Calculated properties

Calculations on the (110) surface of Sc2In(AsO4)3 (Imma) with r2SCAN yield a γ_surf of 0.81 J/m2.
Calculations on the AgLa2LiO4 (210) surface (P4/mmm, No. 123) with r2SCAN yield a γ_surf of 0.65 J/m2.